formula & symmetry & case & method & remark & axial part b of the tungsten-183 hyperfine interaction (A∥ = a_iso + 2b) [MHz] \\
\hline
indium gallium zinc oxide & No. 10 & (V_{Zn}–W_{In}) defect complex, Ga and Zn ordered in rows, charge 0, spin 1/2, on the In site with 6 O at a mean 2.19 Å, about C1 symmetry, nucleus: W with 7 O at 1.87 to 2.60 Å, part of the defect and with the most spin & r2SCAN on HSE06 geometries & transition-metal guests' couplings missed their lab check; sensitive to the k-mesh; the orbital term is left out, and may be large; the isotropic part lacks core polarization; in a test radical the isotropic part was over 25% off the all-electron value & -29.1 \\
baddeleyite-type hafnium(IV) oxide & - & (O_{i}–W_{Hf}) defect complex, charge -1, spin 1/2, about C1 symmetry, nucleus: W with 8 O at 1.96 to 2.33 Å, part of the defect and with the most spin & PBEsol on HSE06 geometries & transition-metal guests' couplings missed their lab check; the orbital term is left out, and may be large; the isotropic part lacks core polarization & 32.1 \\
rutile titanium(IV) oxide & - & point defect W_{Ti}, charge 0, spin 1, about Cs symmetry, nucleus: W with 6 O at 1.87 to 1.99 Å, part of the defect, 3.61 Å from the atom with the most spin & HSE06 hybrid DFT & transition-metal guests' couplings missed their lab check; the orbital term is left out, and may be large; the isotropic part lacks core polarization; in a test radical the isotropic part was over 25% off the all-electron value & -14.8 \\
hafnium zirconate & No. 7 & point defect W_{Hf}, polar orthorhombic phase, Hf and Zr in alternate (001) planes, charge 0, spin 1, about C1 symmetry, nucleus: W with 7 O at 2.03 to 2.26 Å, part of the defect and with the most spin & PBEsol on HSE06 geometries & transition-metal guests' couplings missed their lab check; the orbital term is left out, and may be large; the isotropic part lacks core polarization & 8.65 \\
zinc-blende SiGe & - & point defect W_{Si}, an ordered alloy, charge 0, spin 1, about Td symmetry, nucleus: W with 4 Ge at 2.48 to 2.49 Å, part of the defect and with the most spin & HSE06 hybrid DFT & transition-metal guests' couplings missed their lab check; the orbital term is left out, and may be large; the isotropic part lacks core polarization; in a test radical the isotropic part was over 25% off the all-electron value & 0.00 \\